TiMoGeC3 [P3m1], +0.8% biaxial strain in the (0001) plane / LAK / electronic density of states near the Fermi level (within about 0.4 eV): 0.161 states/eV per atom
SrFeMnSi2 [I-4m2] / DFT-PBEsol / electronic density of states near the Fermi level (within about 0.4 eV): 0.703 states/eV per atom / spin polarisation of the electronic states near the Fermi level: -35.50 % / highest zone-center phonon frequency of the computed cell: 407.3 1/cm / highest spin magnetic moment among all atomic sites: 2.037 μB
CoSn2 (cobalt distannide) [Fm-3m] / DFT-PBEsol / electronic density of states near the Fermi level (within about 0.4 eV): 0.664 states/eV per atom
Mo5Al [P2/m] / DFT-HSE06 / electronic density of states near the Fermi level (within about 0.4 eV): 0.679 states/eV per atom
Mo10AlSn [C2/m] / DFT-PBEsol / electronic density of states near the Fermi level (within about 0.4 eV): 0.844 states/eV per atom / Voigt–Reuss–Hill shear modulus: 80.99 GPa / Young's modulus E in the Hill approximation: 218.7 GPa / highest zone-center phonon frequency of the computed cell: 329.4 1/cm / Mo5Al–Mo5Sn mixing energy (Cmmm endmembers as reference): 3.788 meV atom⁻¹ / Poisson's ratio (Voigt–Reuss–Hill average): 0.350
ordered Sc2In0.5Al0.5 [Amm2] / optB86b-vdW / electronic density of states near the Fermi level (within about 0.4 eV): 1.179 states/eV per atom
Sc6Sn2SiTe3 [C2/m], at 1.5 GPa / vdW-DF3-opt2 / electronic density of states near the Fermi level (within about 0.4 eV): 0.316 states/eV per atom
Zr2Sb [P4/nmm] / TM / electronic density of states near the Fermi level (within about 0.4 eV): 0.681 states/eV per atom
CrB-type YGe / DFT-PBEsol / electronic density of states near the Fermi level (within about 0.4 eV): 0.517 states/eV per atom / highest zone-center phonon frequency of the computed cell: 213.2 1/cm
WTe3Se8 [R-3m], at 3 GPa / r2SCAN+SOC / electronic density of states near the Fermi level (within about 0.4 eV): 0.359 states/eV per atom
Ti3Te2 [I4/mmm] / HSE06+D3(BJ) / electronic density of states near the Fermi level (within about 0.4 eV): 0.492 states/eV per atom
Ti2MoZr6N3 [C2/m], -3% uniaxial strain along [010] / DFT-r2SCAN / electronic density of states near the Fermi level (within about 0.4 eV): 0.667 states/eV per atom / strain energy: 6.674 meV atom⁻¹ / uniaxial stress (+ tensile, − compressive): -4.173 GPa
Sn5SiP6 [Cm] / DFT (LDA) / electronic density of states near the Fermi level (within about 0.4 eV): 0.108 states/eV per atom
Ir2PdPtO8 [Immm] / PBEsol+SOC / electronic density of states near the Fermi level (within about 0.4 eV): 0.584 states/eV per atom
Nb6CN5 [R32] / AM05 / electronic density of states near the Fermi level (within about 0.4 eV): 0.333 states/eV per atom
Zr3NbPd8 [C2/m] / DFT-PBEsol / electronic density of states near the Fermi level (within about 0.4 eV): 0.532 states/eV per atom
Ti6NbAlC4 [P-6m2] / DFT-PBEsol / electronic density of states near the Fermi level (within about 0.4 eV): 0.464 states/eV per atom / Voigt–Reuss–Hill shear modulus: 77.42 GPa / Young's modulus E in the Hill approximation: 202.2 GPa / c11: 343.4 GPa / c12: 134.7 GPa / c13: 77.72 GPa
Hf3In [Fmmm] / DFT-PBEsol (remark: doubtful: the average over energy may be far from the value at the Fermi level itself, and can even change the other way) / electronic density of states near the Fermi level (within about 0.4 eV): 0.825 states/eV per atom
Ag2CuAl9 [P-3m1] / DFT-PBEsol (remark: doubtful) / electronic density of states near the Fermi level (within about 0.4 eV): 0.321 states/eV per atom
ScTiZr6Cu4 [I4mm], +2.4% biaxial strain in the (001) plane, other dimensions held / DFT-PBEsol / electronic density of states near the Fermi level (within about 0.4 eV): 0.795 states/eV per atom / strain energy: 15.34 meV atom⁻¹ / mean biaxial stress (tension positive): 5.399 GPa
Cu2VTe2S2 [Cmm2] / HSE06+D3(BJ) / electronic density of states near the Fermi level (within about 0.4 eV): 0.206 states/eV per atom / Cu2VS4–Cu2VTe4 mixing energy (P-42m endmembers as reference): -46.84 meV atom⁻¹
Ti4SnGeAs2Te4 [I-42m], at 6 GPa / rVV10 / electronic density of states near the Fermi level (within about 0.4 eV): 0.568 states/eV per atom
MgZn2SbAs [C2/m] / AM05 / electronic density of states near the Fermi level (within about 0.4 eV): 0.138 states/eV per atom
Mg2Y6Ga3Si [I4mm], -0.8% biaxial strain in the (001) plane / HISS / electronic density of states near the Fermi level (within about 0.4 eV): 0.460 states/eV per atom / strain energy: 1.049 meV atom⁻¹ / mean biaxial stress (tension positive): -0.755 GPa
CaCd2GaAl [C2] / DFT-r2SCAN / electronic density of states near the Fermi level (within about 0.4 eV): 0.317 states/eV per atom / highest zone-center phonon frequency of the computed cell: 261.1 1/cm
CuPbSb [P213] / LAK / electronic density of states near the Fermi level (within about 0.4 eV): 0.505 states/eV per atom
HfTa3In8 [I4/mmm] / r2SCAN+SOC / electronic density of states near the Fermi level (within about 0.4 eV): 0.418 states/eV per atom
Sc6NiPd2Zn3 [Cmmm] / DFT-r2SCAN / electronic density of states near the Fermi level (within about 0.4 eV): 0.641 states/eV per atom / highest zone-center phonon frequency of the computed cell: 254.9 1/cm / Sc2NiZn–Sc2PdZn mixing energy (P4/mmm endmembers as reference): 5.889 meV atom⁻¹
CoPt4 [I4/mmm] / WC / electronic density of states near the Fermi level (within about 0.4 eV): 1.322 states/eV per atom / spin polarisation of the electronic states near the Fermi level: -15.35 % / highest spin magnetic moment among all atomic sites: 1.997 μB
AuGa4AlSb6 [P3m1] / HISS+SOC / electronic density of states near the Fermi level (within about 0.4 eV): 0.189 states/eV per atom
Sc4Mo4Sn3Ge [I4mm], on the lattice of Sc4Nb4Sn3Ge / HSE12s+SOC / electronic density of states near the Fermi level (within about 0.4 eV): 0.705 states/eV per atom
TaIrPtAl [R3m] / AM05 / electronic density of states near the Fermi level (within about 0.4 eV): 0.843 states/eV per atom